Simulation summary

Compound & Space group & System & Functional & Remark & Result \\
\hline
hexagonal YMg3N3 & P63/mmc, hexagonal & - & Meep, on r²SCAN with the gap of HSE06 & - & wire grid polarizer contrast ratio at 193 nm 37.0 dB; optical transmission through the wire-grid polarizer (WGP) at 193 nm 24 % \\
kyawthuite (BiSbO4) & C2/c & - & Meep, on r²SCAN+rVV10 with the gap of HSE06 & - & wire grid polarizer contrast ratio at 193 nm 29.9 dB; optical transmission through the wire-grid polarizer (WGP) at 193 nm 25 % \\
NiV2O6 & C2/m & gap: G0W0, wavelength: 193, period: 100, width: 30, height: 150 & Meep, on r²SCAN+U with the gap of VASP's G0W0 from r²SCAN & - & wire grid polarizer contrast ratio at 193 nm 42.3 dB; optical transmission through the wire-grid polarizer (WGP) at 193 nm 27 % \\
Ba3GaN3HF & Cc & - & Meep, on r²SCAN with the gap of HSE06 & - & wire grid polarizer contrast ratio at 193 nm 34.3 dB; optical transmission through the wire-grid polarizer (WGP) at 193 nm 30 % \\
valentinite (antimony trioxide) & - & - & Meep, on r²SCAN+rVV10 with the gap of HSE06 & - & wire grid polarizer contrast ratio at 193 nm 38.5 dB; optical transmission through the wire-grid polarizer (WGP) at 193 nm 26 % \\
cubic ordered Ba2GaTa0.125Nb0.875O6 & Fm-3m, cubic & - & Meep, on r²SCAN with the gap of HSE06 & - & wire grid polarizer contrast ratio at 193 nm 55.1 dB; optical transmission through the wire-grid polarizer (WGP) at 193 nm 28 % \\
triclinic Rb8Ge4Sb4O3S13I4 & P1, triclinic & - & Meep, on r²SCAN+rVV10 with the gap of HSE06 & - & wire grid polarizer contrast ratio at 193 nm 50.3 dB; optical transmission through the wire-grid polarizer (WGP) at 193 nm 27 % \\
monoclinic Pd5Au2O8 & C2/m, monoclinic & gap: own, wavelength: 193, period: 100, width: 30, height: 150 & Meep, on r²SCAN with the gap of VASP's r²SCAN & - & wire grid polarizer contrast ratio at 193 nm 24.7 dB; optical transmission through the wire-grid polarizer (WGP) at 193 nm 28 % \\
monoclinic Ba2CuReN4 & P21/m, monoclinic & - & Meep, on r²SCAN with the gap of HSE06 & - & wire grid polarizer contrast ratio at 193 nm 33.0 dB; optical transmission through the wire-grid polarizer (WGP) at 193 nm 28 % \\
tetragonal lanthanum oxyselenide (La2O2Se) & I4/mmm, tetragonal & gap: HSE06, wavelength: 193, period: 100, width: 30, height: 150 & Meep, on r²SCAN with the gap of HSE06 & - & wire grid polarizer contrast ratio at 193 nm 39.5 dB; optical transmission through the wire-grid polarizer (WGP) at 193 nm 26 % \\
orthorhombic Ca2GeSe4 & Pnma, orthorhombic & - & Meep, on r²SCAN with the gap of HSE06 & - & wire grid polarizer contrast ratio at 193 nm 29.5 dB; optical transmission through the wire-grid polarizer (WGP) at 193 nm 27 % \\
orthorhombic ZnGeN2 & Pna21 & - & Meep, on r²SCAN with the gap of HSE06 & - & wire grid polarizer contrast ratio at 193 nm 22.5 dB; optical transmission through the wire-grid polarizer (WGP) at 193 nm 15 % \\
triclinic Ga2Al3SeI8Br & P1, triclinic & - & Meep, on r²SCAN with the gap of HSE06 & - & wire grid polarizer contrast ratio at 193 nm 44.0 dB; optical transmission through the wire-grid polarizer (WGP) at 193 nm 28 % \\
monoclinic ordered AlTiTa0.5Nb0.5O6 & Cm, monoclinic & gap: G0W0, wavelength: 193, period: 100, width: 30, height: 150 & Meep, on r²SCAN with the gap of G0W0 from r²SCAN & - & wire grid polarizer contrast ratio at 193 nm 38.0 dB; optical transmission through the wire-grid polarizer (WGP) at 193 nm 25 % \\
4H-indium nitride & - & gap: HSE06, wavelength: 193, period: 100, width: 30, height: 150 & an index that was given by hand & with an index that was given by hand & wire grid polarizer contrast ratio at 193 nm 47.0 dB; optical transmission through the wire-grid polarizer (WGP) at 193 nm 28 %; film refractive index at 193 nm 2.17; thin-film extinction coefficient (k) at λ = 193 nm 1.18 \\